DFT results

Calculations on Fe1 Ni2 Rh1 in #123 with DFT (r2SCAN) yield a total magnetic moment per atom of 1.38 Bohr magnetons per atom.
Calculations on Cl8 Fe2 Pd1 Tl1 in #12 with r2SCAN+U+rVV10 yield a total magnetic moment per atom of 0.00 Bohr magnetons per atom.
Calculations on Ac1 K2 O6 Pu1 in #14 with r2SCAN+U yield a total magnetic moment per atom of 0.00 Bohr magnetons per atom.
With r2SCAN+rVV10, we obtain for Ce2 Rb2 Se5 in #64 a total magnetic moment per atom of 0.00 Bohr magnetons per atom.
With r2SCAN+U, we obtain for B1 H3 Na1 O10 P2 V1 in #15 a total magnetic moment per atom of 0.00 Bohr magnetons per atom.
Calculations on Mn3Pd2Au in P4/mmm with DFT (r2SCAN) yield a total magnetic moment per atom of 0.00 Bohr magnetons per atom.
Calculations on Mn1 O13 Pb4 Sb3 in #8 with r2SCAN+U yield a total magnetic moment per atom of 0.00 Bohr magnetons per atom.
Calculations on Au1 Cs4 F1 in #63 with DFT (r2SCAN) yield a total magnetic moment per atom of 0.10 Bohr magnetons per atom.
With r2SCAN+rVV10, we obtain for Ac1 Ce1 S6 U1 in #163 a total magnetic moment per atom of 0.11 Bohr magnetons per atom.
With DFT (r2SCAN), we obtain for Ir2 Ni1 Rh9 in #123 a total magnetic moment per atom of 0.00 Bohr magnetons per atom.
Calculations on MnZn8 in I4/mmm with DFT (r2SCAN) yield a total magnetic moment per atom of 0.00 Bohr magnetons per atom.
Calculations on Fe1 Ga1 La1 in #12 with DFT (r2SCAN) yield a total magnetic moment per atom of 0.58 Bohr magnetons per atom.
Calculations on Eu1 Ge3 Mg3 in #63 with DFT (r2SCAN) yield a total magnetic moment per atom of 0.00 Bohr magnetons per atom.
Calculations on Al1 La3 Si2 in #62 with DFT (r2SCAN) yield a total magnetic moment per atom of 0.00 Bohr magnetons per atom.
With DFT (r2SCAN), we obtain for B2 Os3 Pu1 in #191 a total magnetic moment per atom of 0.00 Bohr magnetons per atom.
With r2SCAN+U, we obtain for Ni1 O4 Ta1 in #109 a total magnetic moment per atom of 0.17 Bohr magnetons per atom.
Calculations on Al2 Co9 V1 in #123 with DFT (r2SCAN) yield a total magnetic moment per atom of 0.93 Bohr magnetons per atom.
Calculations on Cl6 Cr1 Pa1 in #12 with r2SCAN+U+rVV10 yield a total magnetic moment per atom of 0.62 Bohr magnetons per atom.
Calculations on P1 S1 U2 in #166 with DFT (r2SCAN) yield a total magnetic moment per atom of 1.33 Bohr magnetons per atom.
With r2SCAN+U, we obtain for Cs2 F12 Fe3 Li1 in #166 a total magnetic moment per atom of 0.28 Bohr magnetons per atom.
With r2SCAN+U, we obtain for Ba1 Ce1 Cl5 in #15 a total magnetic moment per atom of 0.14 Bohr magnetons per atom.
Calculations on K3MnBr5 in I4/mcm with r2SCAN+U+rVV10 yield a total magnetic moment per atom of 0.00 Bohr magnetons per atom.
Calculations on Ba1 Nb1 O6 Rh1 in #5 with DFT (r2SCAN) yield a total magnetic moment per atom of 0.00 Bohr magnetons per atom.
With r2SCAN+U, we obtain for TlNiTeO6 in P42nm a total magnetic moment per atom of 0.00 Bohr magnetons per atom.